Simulation summary

Within DFT (LDA), a neutral vacant C site in rhombohedral ZrHfCO [R3m] (28-atom host supercell, chemical potentials taken from the elemental phases) (remark: doubtful: it includes the strain energy of another functional's geometry) is found to have a formation energy of 3.1 eV.
Neutral antisite Pd on the Pt sublattice in L11 PdPt (supercell of 32 atoms, under palladium-rich conditions) was studied in PET-OMat-S (machine-learned potential), where its formation energy equals 0.0 eV.
Neutral antisite N on the C sublattice in triclinic NbTiCN [P-1] (32-atom host supercell, chemical potentials taken from the elemental phases) was studied in DFT (r2SCAN), where its formation energy equals -1.3 eV.
A neutral vacant Co site in tetragonal CoThSi3 [I4mm] (25-atom host supercell, chemical potentials taken from the elemental phases) was studied in DFT-PBEsol, where its formation energy equals 3.0 eV.
A neutral vacant O site (site 3 of 5) in rhombohedral Si5P6O25 [R-3] (36-atom host supercell, chemical potentials taken from the elemental phases) was studied in DFT-PBE (remark: doubtful), where its formation energy equals 4.9 eV.
Within DFT-PBE, neutral antisite S on the Ga sublattice in a sheet of GaS (supercell of 36 atoms, under gallium-rich conditions) is found to have a formation energy of 4.4 eV.
A neutral vacant S site in trigonal GeSSe [P-3m1] (54-atom host supercell, chemical potentials taken from the elemental phases) was studied in r2SCAN+D3(BJ), where its formation energy equals 1.5 eV.
A neutral vacant Mn site in hexagonal MnInO3 [P6_3/mmc] (30-atom host supercell, chemical potentials taken from the elemental phases) was studied in DFT-PBEsol (remark: not the ground state), where its formation energy equals 2.8 eV.
Within DFT-PBE, neutral antisite Al on the Ti sublattice (site 1 of 2) in orthorhombic Al8RuTaTi2 [Amm2] (36-atom host supercell, chemical potentials taken from the elemental phases) is found to have a formation energy of 1.8 eV.
Within r2SCAN+D3(BJ), a neutral vacant Ta site in trigonal TaHfTe4 [P-3m1] (24-atom host supercell, chemical potentials taken from the elemental phases) is found to have a formation energy of 1.7 eV.
Within DFT (r2SCAN), a neutral Fe-on-Co antisite in FeCoPd [Imm2] (27-atom cell, from the pure elements) (remark: doubtful: it includes the strain energy of another functional's geometry) is found to have a formation energy of -0.1 eV.
Within PET-OMat-S (machine-learned potential), the neutral Ga self-interstitial in monoclinic ordered GaSe0.25S0.75 [Pm] (32-atom host supercell, chemical potentials taken from the elemental phases) is found to have a formation energy of 1.4 eV.
Neutral antisite Se on the Te sublattice (site 1 of 8) in triclinic Bi3Sb3SeTe8 [P1] (30-atom host supercell, chemical potentials taken from the elemental phases) was studied in PBE+D3 (remark: doubtful: it includes the strain energy of another functional's geometry), where its formation energy equals -0.2 eV.
A neutral vacant In site in tetragonal InPt6Sb [P4/mmm] (32-atom host supercell, chemical potentials taken from the elemental phases) was studied in DFT-PBE, where its formation energy equals 2.2 eV.
Within DFT (r2SCAN), neutral antisite Ir on the Ni sublattice (site 3 of 3) in monoclinic Ni3IrTi4Si4 [Pm] (24-atom host supercell, chemical potentials taken from the elemental phases) is found to have a formation energy of -0.4 eV.
The neutral Si self-interstitial in tetragonal HfSiS [P4/nmm] (-1% biaxial (001) strain, 24-atom supercell, elemental reference states) was studied in MACE-MPA-0 (machine-learned potential), where its formation energy equals 3.6 eV.